Computed values

EuTiO3 (Pm-3m) (+2% uniaxial strain along [110]) was studied in CHGNet 0.3.0 (machine-learned potential), where its energy relative to the unstrained structure equals 2.722 meV per atom and its uniaxial stress (tension positive) equals 3.578 GPa.